Computed values

added Cu atom in a-AlN, charge state +1, E$_{F}$ at midgap, averaged over the lowest-energy site of each cell by r2SCAN+rVV10 on r2SCAN geometries (remark: not checked against measurements; a learned potential made the glass) -> solution energy (against bulk Cu) 1.01 eV, solution energy (against a free Cu atom) -3.13 eV